Simulation summary

r2SCAN gives an osmium-on-ruthenium substitution (Os_Ru) in trigonal Ta₂Ru (P3̄m1, #164) (1 out of 12) a substitution energy E_sub of -0.10 eV. rVV10 gives a chlorine-on-sulfur substitution (Cl_S) in monoclinic Ge₄SSe₃ (P2₁, #4) (1 out of 4) a substitution energy E_sub of 0.21 eV. PBEsol predicts that a tin-on-nickel substitution (Sn_Ni) in rhombohedral Ba₃NiO₄ (R3̄c, #167) (1 out of 4) has a substitution energy E_sub of -0.83 eV. mBEEF gives a titanium-on-zirconium substitution (Ti_Zr) in cubic ZrNbV₄ (F4̄3m, #216) (1 out of 4) (remark: doubtful: the cell may not be fully relaxed) a substitution energy E_sub of 0.01 eV.